Simulation summary

Within MS-B86bl, an Al-for-Sn substitution (AlSn) in Ag-Cu-Sn compound AgCu₄Sn (F-43m, #216) (sublattice concentration 1/4) (remark: doubtful: it includes the strain energy of another functional's geometry) is found to have a substitutional energy of -0.27 eV.
Within r²SCAN+rVV10, a freestanding sheet of NiS₂ (nickel sulfide) (P2₁/c, #14) (number of layers: 1) is found to have a mean nearest-neighbor separation of 2.130 angstrom, a thickness between the outermost atoms of 1.168 angstrom, an a-axis length of 5.154 angstrom and a unit cell dimension b of 5.284 angstrom.
A neutral Os-site vacancy (VOs) in cubic perovskite OsBaO₃ (35-atom host supercell) was studied in r2SCAN, where its avg. 1NN radial relaxation around the defect (+ outward, − inward) equals 0.198 angstrom and its largest atomic shift in the host crystal equals 0.200 angstrom.
A (10-10)-oriented surface of Ti-Ni compound TiNi₂ (P6₃/mmc, #194) (8.1 Å slab) was studied in HSE03, where its workfunction equals 4.04 eV.
A (001)-oriented surface of NiCr₂S₄ (nickel chromium sulfide) (C2/m, #12) (10.3 Å slab) was studied in r2SCAN (remark: doubtful), where its surface energy equals 1.49 J m-2.
Within mBEEF, a neutral Se vacancy in MnHgSe2 (P63/mmc) (32-atom cell, from the pure elements) (remark: doubtful: it includes the strain energy of another functional's geometry) is found to have an E_f of 0.72 eV.
Within r²SCAN+SOC, a neutral vanadium-site vacancy (v_V) (site 4 of 7) in V-Pd compound V₁₃Pd₃ (Amm2, #38) (32-atom host supercell) is found to have a D(E) averaged from about 0.4 eV below to about 0.4 eV above EF of 1.054 states/eV per atom.
A (100)-oriented surface of Ca-Rh-Pt-Ga compound CaRhPtGa₂ (P4/nmm, #129) (6.4 Å slab) was studied in r²SCAN+rVV10 (remark: doubtful), where its D(E) averaged from about 0.2 eV below to about 0.2 eV above EF equals 0.354 states/eV per atom.
NiAgCu5 (R3m) was studied in MACE-MPA-0 (machine-learned potential), where its min. optical phonon freq. at Γ (imag. as negative) equals 43.98 cm^-1.
the Mo-Pd compound MoPd₁₂ (Im-3, #204) was studied in PET-OMat-S (machine-learned potential), where its volume equals 15.8 Å³ per atom.
the Fe-Pt compound Fe₅Pt₃ (Cmmm, #65) was studied in OFR2, where its D(E) averaged from about 0.4 eV below to about 0.4 eV above EF equals 0.782 states/eV per atom, its DOS spin polarization near EF equals -52.81 % and its largest local magnetic moment (spin contribution) equals 2.954 μB.
A neutral Cr-on-P antisite (CrP) (site 1 of 3) in La₂CrIr₃P₄ (lanthanum chromium iridium phosphide) (P-4m2, #115) (30-atom host supercell) was studied in r2SCAN (remark: not the ground state), where its avg. 1NN radial relaxation around the defect (+ outward, − inward) equals 0.079 angstrom and its largest atomic shift in the host crystal equals 0.115 angstrom.
A neutral Ca interstitial in Ca2Zn7Al (P-4m2) (30-atom cell) was studied in HSE06, where its D(E) averaged from about 0.4 eV below to about 0.4 eV above EF equals 0.343 states/eV per atom.
Within HSE06, Cd₆SnO₈ (cadmium tin oxide) (Fm-3m, #225) is found to have an a-axis length of 9.401 angstrom, a mass density of 7.365 g/cm^3, a mean nearest-neighbor separation of 2.224 angstrom and an average distance d_avg from Cd to the 6 nearest atoms of 2.361 angstrom.
A (100)-oriented surface of Fe-Ir-Pt compound FeIr₂Pt (I-4m2, #119) (7.6 Å slab) was studied in r2SCAN, where its D(E) averaged from about 0.2 eV below to about 0.2 eV above EF equals 0.826 states/eV per atom, its DOS spin polarization near EF equals -9.02 % and its largest local magnetic moment (spin contribution) equals 3.304 μB.
Within PBEsol+DMFT, the Fe-Co-Ni compound Fe₃CoNi₃ (R3m, #160) is found to have a maximum long-time d-shell magnetic moment in the paramagnetic phase of 1.794 μB and a maximum equal-time d-shell moment of 2.373 μB.
the Co-Pt compound Co₈Pt₃ (C2/m, #12) was studied in r2SCAN, where its net magnetic moment μ equals 1.50 Bohr magnetons per atom.
A neutral Te-site vacancy (VTe) in Al₂ZnSe₃Te (P1, #1) (35-atom supercell, referenced to the pure elements) was studied in PBEsol, where its E_f equals 2.50 eV.
Sb₂SnTe₄Se (P1, #1) was studied in HSE06+D3, where its mass density equals 5.275 g/cm^3, its mean nearest-neighbor separation equals 2.699 angstrom, its a-axis length equals 6.803 angstrom, its unit cell dimension b equals 7.071 angstrom, its lattice parameter c equals 7.374 angstrom and its average distance d_avg from Se to the 2 nearest atoms equals 2.572 angstrom.
Within HSE06, a (100)-oriented surface of Mn-Co compound MnCo (Pmma, #51) (11.6 Å slab) is found to have a D(E) averaged from about 0.2 eV below to about 0.2 eV above EF of 0.640 states/eV per atom.
Within optB88-vdW, a neutral Mg-site vacancy (VMg) (site 1 of 3) in Cd₃Mg₃S₄Te₂ (Pm, #6) (24-atom supercell, referenced to the pure elements) (remark: doubtful: it includes the strain energy of another functional's geometry) is found to have an E_f of 4.60 eV.
A P-for-Se substitution (PSe) (site 2 of 3) in Zn₅HgSe₃Te₃ (P3m1, #156) (sublattice concentration 1/12) was studied in LDA, where its substitutional energy equals 1.60 eV.
Within PET-OMat-S (machine-learned potential), a Cl-for-C substitution (ClC) in Cr₂₃C₆ (chromium carbide) (Fm-3m, #225) (sublattice concentration 1/6) is found to have a substitutional energy of 3.48 eV.
Within PBEsol, Ca₄Sr₂SeTe₅ (C2/m, #12) is found to have an E_form of -1.72 eV atom⁻¹.
Within r2SCAN, Hf₄CoP (hafnium cobalt phosphide) (P4/mcc, #124) is found to have an a-axis length of 6.305 angstrom, a lattice parameter c of 5.378 angstrom, a mass density of 12.48 g/cm^3, a mean nearest-neighbor separation of 2.673 angstrom and a separation of the closest pair of atoms of 2.669 angstrom.
Within PBEsol+D3, Lu₂O₂Se(11-20) surface (P-3m1, #164) (7.4 Å slab) is found to have an ionization energy of 4.28 eV.
A (101)-oriented surface of Ta-Rh-Pt compound Ta₅Rh₄Pt (P4/mmm, #123) (5.6 Å slab) was studied in r2SCAN, where its workfunction equals 4.25 eV.
Within PBEsol, the (110) surface of La3RhSe2 (I4/mmm) (12.1 Å film) is found to have a D(E) averaged from about 0.2 eV below to about 0.2 eV above EF of 0.849 states/eV per atom.
CoLa₂SrBaTe₂O₁₂ (R3, #146) was studied in r2SCAN, where its volume equals 13.4 Å³ per atom.
A (100)-oriented surface of Zr-Cu-Al compound Zr₅Cu₂Al (I4/mmm, #139) (4.3 Å slab) was studied in r2SCAN, where its D(E) averaged from about 0.2 eV below to about 0.2 eV above EF equals 1.073 states/eV per atom.
Within HSE06, a F-for-O substitution (FO) (site 2 of 3) in Cs₂LiMnO₄ (cesium lithium manganese oxide) (Cmc2₁, #36) (sublattice concentration 1/16) is found to have an a-axis length of 6.000 angstrom, a unit cell dimension b of 12.26 angstrom, a lattice parameter c of 8.262 angstrom and a ΔV/V (per-atom volumes) of 0.710 %.
Within HSE06, a (11-20)-oriented surface of Ca-Sc-Cu-Ga compound CaScCu₂Ga₂ (P-3m1, #164) (4.3 Å slab) (remark: doubtful: it includes the strain energy of another functional's geometry) is found to have a surface energy of 1.29 J m-2.